Formula  Space group  Method  Result
K3Pu(PO4)2  P21/m  r²SCAN  electron m* (∥ b) 14 m0; effective electron mass in the c direction 17 m0
P2N7H12Br  P-1  r²SCAN+rVV10  effective mass of electrons at an angle of 3° to the crystallographic a axis 0.46 m0; electron mass 10° off the [1−11] direction 0.47 m0; electron mass 21° off the [011] direction 0.51 m0
BaB2S4  P21/c  r²SCAN  electron effective mass m* along a direction tilted 20° from the reciprocal axis a* 0.73 m0; effective mass of electrons at an angle of 20° to the crystallographic c axis 1.2 m0; electron m* (∥ b) 1.8 m0
K2SnTe3  Cmce  r²SCAN+rVV10  effective electron mass in the c direction 0.50 m0; electron m* (∥ b) 0.56 m0; a-axis electron effective mass 0.84 m0
C10H13N3O7  P21  r²SCAN+rVV10  a-axis electron effective mass 7.5 m0; electron m* (∥ b) 16 m0
neodymium sesquitelluride  Pnma  r²SCAN+rVV10  effective electron mass in the c direction 0.37 m0; electron m* (∥ b) 0.37 m0; a-axis electron effective mass 0.42 m0
Tl2WF6  P21/c  r²SCAN+U  electron m* (∥ b) 28 m0; effective mass of electrons at an angle of 3° to the crystallographic c axis 30 m0
Na3LiTcO5  P-1  r²SCAN  effective mass of electrons at an angle of 3° to the crystallographic b axis 6.5 m0; electron effective mass m* along a direction tilted 14° from the reciprocal axis a* 30 m0
C9H11ClFNPd  P-1  r²SCAN+rVV10  conduction-band effective mass 19° off the ac-plane normal 7.3 m0; effective electron mass in the c direction 20 m0; electron effective mass m* along a direction tilted 15° from the reciprocal axis a* 38 m0
C12H8Cl2O9Pb2S2  P-1  r²SCAN+rVV10  m_e* (10° from c*) 2.7 m0; effective mass of electrons at an angle of 11° to the crystallographic b axis 4.3 m0; electron effective mass m* along a direction tilted 9° from the reciprocal axis a* 27 m0
Ca3Ir(CN)3  P63/m  r²SCAN  in-plane electron effective mass m*_ab 0.56 m0; effective electron mass in the c direction 1.7 m0
Sr2CdBiAs  Cmc21  r²SCAN+rVV10  electron m* (∥ b) 0.098 m0; effective electron mass in the c direction 0.10 m0; a-axis electron effective mass 0.11 m0